RaMnCl5 (Cc)
functional: r2SCAN+U+rVV10
minimum Mn–Cl interatomic distance: 2.27 Å
minimum Ra–Cl interatomic distance: 3.26 Å

CoPtNpO6 (P-31c)
functional: r2SCAN+U
minimum Pt–O interatomic distance: 2.02 Å
minimum Np–O interatomic distance: 2.08 Å
minimum Co–O interatomic distance: 2.10 Å

TiAs2 (Pnma)
functional: r2SCAN
first-neighbor distance r(As–As): 2.56 Å
minimum Ti–As interatomic distance: 2.63 Å

Pr2H2SeS (P-3m1)
functional: r2SCAN
minimum Pr–H interatomic distance: 2.32 Å
minimum Pr–S interatomic distance: 3.00 Å
minimum H–Se interatomic distance: 3.07 Å

PbCdF4 (P4/mmm)
functional: r2SCAN
minimum Cd–F interatomic distance: 2.38 Å
minimum Pb–F interatomic distance: 2.52 Å

BaCa2LaIr (P4/mmm)
functional: r2SCAN
minimum La–Ir interatomic distance: 2.76 Å
minimum Ca–Ir interatomic distance: 2.92 Å
minimum Ba–Ca interatomic distance: 4.02 Å

K2Ni2CoO6 (C2/m)
functional: r2SCAN+U
minimum Co–O interatomic distance: 1.87 Å
minimum Ni–O interatomic distance: 1.90 Å
minimum K–O interatomic distance: 2.61 Å

Ba6Te3SI2 (C2/m)
functional: r2SCAN+rVV10
minimum Ba–S interatomic distance: 3.26 Å
minimum Ba–Te interatomic distance: 3.37 Å
minimum Ba–I interatomic distance: 3.52 Å

Ni2ZnGa (P4/mmm)
functional: r2SCAN
minimum Ni–Ga interatomic distance: 2.48 Å
minimum Ni–Zn interatomic distance: 2.48 Å

CsNaReS4 (P21/m)
functional: r2SCAN+rVV10
minimum Re–S interatomic distance: 2.16 Å
minimum Na–S interatomic distance: 2.83 Å
minimum Cs–S interatomic distance: 3.39 Å

Li2CdSn (Fm-3m)
functional: r2SCAN
minimum Li–Cd interatomic distance: 2.89 Å
minimum Li–Sn interatomic distance: 2.89 Å

Ba6PtAu5 (Cmmm)
functional: r2SCAN
minimum Ba–Pt interatomic distance: 3.36 Å
minimum Ba–Au interatomic distance: 3.38 Å

BaFeSi3 (I4mm)
functional: r2SCAN
minimum Fe–Si interatomic distance: 2.41 Å
first-neighbor distance r(Si–Si): 2.60 Å
minimum Ba–Si interatomic distance: 3.26 Å

MnPt4 (I4/m)
functional: r2SCAN
first-neighbor distance r(Pt–Pt): 2.74 Å
minimum Mn–Pt interatomic distance: 2.75 Å

La3MgPt2AuIn2 (Amm2)
functional: r2SCAN
minimum Mg–Au interatomic distance: 2.74 Å
minimum Au–In interatomic distance: 2.88 Å
minimum Mg–Pt interatomic distance: 2.94 Å
minimum La–Pt interatomic distance: 3.12 Å

K2Pd2PaS4 (C2/m)
functional: r2SCAN
minimum Pd–S interatomic distance: 2.39 Å
minimum Pa–S interatomic distance: 2.66 Å
minimum K–S interatomic distance: 3.23 Å

HfPtZn (P-62m)
functional: r2SCAN
minimum Pt–Zn interatomic distance: 2.58 Å
minimum Hf–Pt interatomic distance: 2.80 Å

Y8BiSb5 (I-4)
functional: r2SCAN+rVV10
minimum Y–Sb interatomic distance: 3.07 Å
minimum Y–Bi interatomic distance: 3.12 Å

Ta2NbFe9 (R-3m)
functional: r2SCAN
first-neighbor distance r(Fe–Fe): 2.38 Å
minimum Ta–Fe interatomic distance: 2.75 Å
minimum Nb–Fe interatomic distance: 2.77 Å

NaNb10O18 (P21/c)
functional: r2SCAN
minimum Nb–O interatomic distance: 1.94 Å
minimum Na–O interatomic distance: 2.73 Å

barite-type RaSO4
functional: r2SCAN
minimum S–O interatomic distance: 1.47 Å
minimum Ra–O interatomic distance: 2.88 Å

Rb3AgCu2Cl8 (C2/m)
functional: r2SCAN+U+rVV10
minimum Cu–Cl interatomic distance: 2.16 Å
minimum Ag–Cl interatomic distance: 2.50 Å
minimum Rb–Cl interatomic distance: 3.14 Å

Ca8P5Br (I-4)
functional: r2SCAN
minimum Ca–P interatomic distance: 2.82 Å
minimum Ca–Br interatomic distance: 3.04 Å

AgUF6 (P42/mcm)
functional: r2SCAN+U
minimum U–F interatomic distance: 2.08 Å
minimum Ag–F interatomic distance: 2.37 Å

CrV2S4 (C2/m)
functional: r2SCAN
minimum V–S interatomic distance: 2.36 Å
minimum Cr–S interatomic distance: 2.40 Å

FeGa4 (Im-3m)
functional: r2SCAN
minimum Fe–Ga interatomic distance: 2.40 Å

BaGdCuSe3 (Cmcm)
functional: r2SCAN+rVV10
minimum Cu–Se interatomic distance: 2.45 Å
minimum Gd–Se interatomic distance: 2.83 Å
minimum Ba–Se interatomic distance: 3.23 Å

Mg5Au2In4 (Pbam)
functional: r2SCAN
minimum Mg–Au interatomic distance: 2.75 Å
minimum Au–In interatomic distance: 2.86 Å
minimum Mg–In interatomic distance: 3.07 Å

Sc4Rh2PdCu (R-3m)
functional: r2SCAN
minimum Sc–Cu interatomic distance: 2.79 Å
minimum Sc–Rh interatomic distance: 2.79 Å
minimum Sc–Pd interatomic distance: 2.81 Å

DyMnGa (P-62m)
functional: r2SCAN
minimum Mn–Ga interatomic distance: 2.69 Å
minimum Dy–Ga interatomic distance: 2.98 Å

Cu2NpRuO8 (Cmmm)
functional: r2SCAN
minimum Ru–O interatomic distance: 1.81 Å
minimum Cu–O interatomic distance: 1.92 Å
minimum Np–O interatomic distance: 1.93 Å

Sm6US12 (R-3)
functional: r2SCAN+rVV10
minimum U–S interatomic distance: 2.55 Å
minimum Sm–S interatomic distance: 2.72 Å